Calculations on GeScZr (space group P4/nmm) with r²SCAN yield a Ge 4p orbital occupancy per atom of 3.4 and an occupied Ge 4p band centre relative to E_F of -2.44 eV. Calculations on AgCa4Zn3 (space group Pmm2) with r²SCAN yield an Ag 4d orbital occupancy per atom of 9.9, an occupied Ag 4d band centre relative to E_F of -5.23 eV, a Zn 3d orbital occupancy per atom of 10 and an occupied Zn 3d band centre relative to E_F of -7.38 eV. With r²SCAN, we obtain for GeV (space group Cmcm) a V 3d orbital occupancy per atom of 4.0, an occupied V 3d band centre relative to E_F of -1.39 eV, a Ge 4s orbital occupancy per atom of 1.4, an occupied Ge 4s band centre relative to E_F of -8.51 eV, a Ge 4p orbital occupancy per atom of 2.9 and an occupied Ge 4p band centre relative to E_F of -3.08 eV. Calculations on As2Co2O7 (space group P-1) with r2SCAN+U yield a Co 3d orbital occupancy per atom of 7.2, a mean energy of the filled cobalt 3d states measured from the valence band edge of -2.59 eV, an As 4s orbital occupancy per atom of 0.5, a mean energy of the filled arsenic 4s states measured from the valence band edge of -9.79 eV, an As 4p orbital occupancy per atom of 1.2 and a mean energy of the filled arsenic 4p states measured from the valence band edge of -5.99 eV. With r²SCAN, we obtain for Ag3Ga8Mg3 (space group Immm) an Ag 4d orbital occupancy per atom of 9.8, an occupied Ag 4d band centre relative to E_F of -5.65 eV, a Ga 4s orbital occupancy per atom of 1.2, an occupied Ga 4s band centre relative to E_F of -6.77 eV, a Ga 4p orbital occupancy per atom of 2.5 and an occupied Ga 4p band centre relative to E_F of -3.70 eV. Calculations on ScZrRuZn (space group P4mm) with r²SCAN yield a Zn 3d orbital occupancy per atom of 9.9 and an occupied Zn 3d band centre relative to E_F of -7.19 eV. Calculations on Fe3NiO24P6Sb2 (space group R3) with r2SCAN+U yield a Ni 3d orbital occupancy per atom of 8.2, a mean energy of the filled nickel 3d states measured from the valence band edge of -2.39 eV, a Fe 3d orbital occupancy per atom of 5.6, a mean energy of the filled iron 3d states measured from the valence band edge of -6.21 eV, a Sb 5s orbital occupancy per atom of 1.7 and a mean energy of the filled antimony 5s states measured from the valence band edge of -6.50 eV. Calculations on AcAlSiZn2 (space group Imm2) with r²SCAN yield an Al 3p orbital occupancy per atom of 2.5, an occupied Al 3p band centre relative to E_F of -3.80 eV, a Si 3p orbital occupancy per atom of 3.2 and an occupied Si 3p band centre relative to E_F of -3.41 eV. With r2SCAN+rVV10, we obtain for CaCl8Ga2 (space group C2/c) a Ga 4s orbital occupancy per atom of 0.8, a mean energy of the filled gallium 4s states measured from the valence band edge of -7.63 eV, a Ga 4p orbital occupancy per atom of 1.5, a Cl 3p orbital occupancy per atom of 5.5 and a mean energy of the filled chlorine 3p states measured from the valence band edge of -1.35 eV. Calculations on LaNi4Sn2 (space group I4/mcm) with r²SCAN yield a Sn 5s orbital occupancy per atom of 1.4, an occupied Sn 5s band centre relative to E_F of -8.22 eV, a Sn 5p orbital occupancy per atom of 3.0 and an occupied Sn 5p band centre relative to E_F of -3.49 eV. Calculations on G-phase Al16Ni7Zr6 with r²SCAN yield a Zr 4d orbital occupancy per atom of 3.2, an occupied Zr 4d band centre relative to E_F of -1.77 eV, a Ni 3d orbital occupancy per atom of 8.9, an occupied Ni 3d band centre relative to E_F of -2.39 eV, an Al 3p orbital occupancy per atom of 2.3 and an occupied Al 3p band centre relative to E_F of -3.75 eV. Calculations on Ni2VBO6 (space group Pnma) with r2SCAN+U yield a Ni 3d orbital occupancy per atom of 8.2, a mean energy of the filled nickel 3d states measured from the valence band edge of -2.54 eV, a V 3d orbital occupancy per atom of 2.9, a mean energy of the filled vanadium 3d states measured from the valence band edge of -3.83 eV, a B 2p orbital occupancy per atom of 0.9 and a mean energy of the filled boron 2p states measured from the valence band edge of -5.61 eV. With r2SCAN+U, we obtain for CsFe2O16P5 (space group Pc) a Cs 5p orbital occupancy per atom of 6.0, a mean energy of the filled cesium 5p states measured from the valence band edge of -5.50 eV, a Fe 3d orbital occupancy per atom of 5.6, a mean energy of the filled iron 3d states measured from the valence band edge of -5.63 eV, a P 3p orbital occupancy per atom of 1.1 and a mean energy of the filled phosphorus 3p states measured from the valence band edge of -5.61 eV. With r2SCAN+rVV10, we obtain for Br2NpO (space group Cm) a Np 6d orbital occupancy per atom of 1.5, a mean energy of the filled neptunium 6d states measured from the valence band edge of -3.64 eV, a Np 5f orbital occupancy per atom of 3.8, a mean energy of the filled neptunium 5f states measured from the valence band edge of -0.88 eV, an O 2p orbital occupancy per atom of 4.6 and a mean energy of the filled oxygen 2p states measured from the valence band edge of -3.51 eV. With r2SCAN+U, we obtain for Ba2CeO6Sb (space group C2/m) a Ba 5p orbital occupancy per atom of 5.9, a mean energy of the filled barium 5p states measured from the valence band edge of -13.77 eV, a Ce 5d orbital occupancy per atom of 1.3, a mean energy of the filled cerium 5d states measured from the valence band edge of -5.16 eV, a Ce 4f orbital occupancy per atom of 1.3 and a mean energy of the filled cerium 4f states measured from the valence band edge of -0.55 eV. Calculations on CoCuF6Rh (space group Pc) with r2SCAN+U yield a F 2p orbital occupancy per atom of 5.7 and an occupied F 2p band centre relative to E_F of -6.34 eV.